Simulation summary

ordered LaGa<sub>1.5</sub>Al<sub>2.5</sub> (P-4m2) was studied in DFT (r2SCAN), where its reflectivity (450 nm) equals 61 %, its reflectivity (550 nm) equals 58 %, its reflectivity (633 nm) equals 62 % and its reflectivity (650 nm) equals 63 %.

Within hybrid DFT (HSE06), SnPt<sub>5</sub>Pd<sub>2</sub> (Pbam) is found to have a computed E<sub>g</sub> of 0.00 eV.